First-principles data

Calculations on the (110) surface of Mg2Rh (Cmcm) (12.4 Å film) with PBEsol yield a WF of 3.63 eV.
With r²SCAN, we obtain for the (001) surface of MgGaAs (C2) (22.5 Å film) (remark: doubtful: the cells may differ in a second way, such as a distortion that only some of them made, so their differences needn't come from the stated change) a surface energy of 0.35 J/m2.
Calculations on P_Mg in calcium titanate-type magnesium aluminium oxide (16.7% P) with DSH yield a calculated largest spacing between adjacent energy levels near the Fermi level of 4.218 eV, a calculated HOMO-LUMO energy gap ΔE_HL of 4.218 eV, a net μ_spin per cell of 1 μ_B and a largest single-site spin moment (m_max) of 0.266 μ_B.
With r2SCAN+rVV10, we obtain for Va_N^{0} (site 3 of 5) in Zr5V2C2N5 (P1) (28-atom cell, from the pure elements) (remark: doubtful: the cells may differ in a second way, such as a distortion that only some of them made, so their differences needn't come from the stated change) a defect formation enthalpy ΔH_f of 3.74 eV.
Calculations on Cu2Al2Se2TeS (P1) with PBEsol yield a bulk elastic modulus of 72 GPa.
Calculations on MnFePtNi9 (Amm2) with SevenNet-l3i5 (machine-learned potential) yield a formation energy from the elements of -0.08 eV per atom.
With LDA, we obtain for P_Te in MgHgSeTe (Pmm2) (12.5% P) a calculated largest spacing between adjacent energy levels near the Fermi level of 0.403 eV and a calculated HOMO-LUMO energy gap ΔE_HL of 0.000 eV.
With r²SCAN, we obtain for Zr2Al3 (P4/m) a calculated energy band gap of 0.00 eV.
With LDA, we obtain for Cd2SnO4 (Pbam) (remark: doubtful: it includes the strain energy of another functional's geometry) a formation energy from the elements of -1.61 eV per atom.
Calculations on Ag2Rh2Pt5 (Imm2) with r²SCAN yield a density of states N(E) averaged over approximately E_F ± 0.4 eV of 1.386 states/eV per atom, a Hill shear modulus of 71.02 GPa, a Hill-averaged Young's modulus of 192.3 GPa, a mixing energy relative to Rh4Pt5 and Ag4Pt5 in the I4/mmm structure of 83.45 meV per atom, a Poisson's ratio (Hill) of 0.354 and a longitudinal wave velocity of the polycrystalline aggregate of 4.320 km s⁻¹.
With PBEsol, we obtain for Y2Sc4Sn3O2 (I4/mmm) a formation energy from the elements of -1.65 eV per atom.
With PBEsol, we obtain for S_Sb in Al6P5Sb (C2) (1 in 4) (remark: doubtful) a substitutional energy of -1.29 eV.